Crystal & Case & Method & Remark & Electron–phonon coupling strength (Huang–Rhys factor) in charge state 0, from the geometry of charge state -1 & Effective mode energy in charge state 0, one-dimensional 0/-1 configuration coordinate [meV] & Electron–phonon coupling strength (Huang–Rhys factor) in charge state -1, from the geometry of charge state 0 & Effective mode energy in charge state -1, one-dimensional 0/-1 configuration coordinate [meV] & Full width at half maximum of the emission band at 0 K for hole capture at charge -1 [eV] \\
\hline
low quartz (silicon dioxide) & Bi substitutional on Si (BiSi), spin-polarized, total moment 1 μB at charge state 0 and 0 μB at charge state -1 & DFT (r2SCAN) & one vibration describes it poorly; such values missed their lab check & 41 & 25 & 33 & 28 & 0.49 \\